Na₄B₂O₅ (space group C2/c, monoclinic) by r2SCAN shifted to the HSE06 gap → static refractive index n(0) 1.53, high-frequency dielectric constant 2.33, real part of the complex refractive index at 589 nm 1.54, optical anisotropy Δn in the long-wavelength limit 0.037, birefringence at 589 nm 0.038, constringence 63
Cs2Sn3I8 (space group C2/m) by r2SCAN+rVV10 → average partial charge on cesium by Bader partitioning 0.83 e, average partial charge on tin by Bader partitioning 0.99 e, average partial charge on iodine by Bader partitioning -0.58 e